formula; case; method; remark; result
short-circuited IrO2(100)/Hf0.5Zr0.5O2(001)/IrO2(100) capacitor with a polar Pca2_1 film and O-terminated electrodes; 8 cation planes thick, ordered alloy, rutile IrO2 strained to fit the film, abrupt single-domain model, polarization counted from cubic fluorite, with 1/2 N added for each outermost cation at its top interface, polarized toward the top interface; PBEsol with a finer k-mesh on r2SCAN+rVV10 geometries; "not checked against measurements; the reference film became distorted at an interface; includes any change in the interface's reconstruction"; energy change from the stoichiometric interface (relative to N2 at 0 K, uncorrected) 1.51 eV per N added
Si(100)-(2×1), with one OH and one H on each dimer, and every OH on the same side of the row; "surface O atom (bonded to H and Si, and to Ga of the adsorbate; donating an H bond to O; 0.1 Å below the adsorbate-free surface's top heavy atom) beside intact adsorbed GaCl3, coverage 0.85 per nm²"; r2SCAN ΔSCF on r2SCAN+rVV10 geometries; "its lab check passed, but had no case like this; the surface is metastable, as it has a lower form"; core-level O 1s binding energy (from the vacuum level of the adsorbate-free surface, calibrated to one measured line) 537.59 eV